formula; symmetry; system; method; result
CGeSi₄; Imm2, orthorhombic; -; PBEsol; mean density of states in a window of roughly ±0.2 eV centred on EF 0.077 states/eV per atom
ordered Ga₀.₂₅Al₀.₇₅N; P3m1, trigonal; uniaxial strain ∥ [0001]: +1.6%; PBEsol; "E_strain 2.546 meV per atom; uniaxial stress σ (positive in tension) 5.170 GPa"